Computed values

compound & symmetry & system & theory & remark & result \\
\hline
W$_2$Se$_3$Te & #31 & freestanding sheet, 2L & r2SCAN meta-GGA & doubtful & ionization energy 4.49 eV \\
Zr$_3$CN$_2$ & #71 & - & DFT (PBE) & - & density of states within about 0.2 eV of the Fermi level 0.283 states/eV per atom \\
TaNb$_2$CN$_2$ & #71 & Ta$_{Nb}^{0}$, calculated in a cell of 30 atoms & DFT (PBE) & doubtful: the cells may differ in a second way, such as a distortion that only some of them made, so their differences needn't come from the stated change & density of states within about 0.4 eV of the Fermi level 0.403 states/eV per atom \\
Ru$_2$B$_3$ & #194 & (10$\bar{1}$0) face, 5.0 Å thick film & r2SCAN+D3(BJ)-ATM & - & work function 5.05 eV \\